FeNbO2F2 (Imma) / PBE+U / net magnetic moment μ: 0.60 Bohr magnetons per atom
zinc silicon nitride (R3m), -1.2% biaxial strain parallel to (0001) / LDA / lowest optical-branch frequency at the BZ center (negative for an imaginary mode): 160.7 cm^-1
Cs2NaAuCl6 (cesium sodium gold chloride) (I4/mmm) / PBE / E_form: -1.33 eV/atom
Ga3N2P (P3m1) / PBEsol / average DOS within approximately ±0.4 eV of the Fermi level: 0.061 states/eV per atom